Simulation summary

According to DFT-r2SCAN, RuPSe in #14 has a formation energy of -0.54 eV per atom.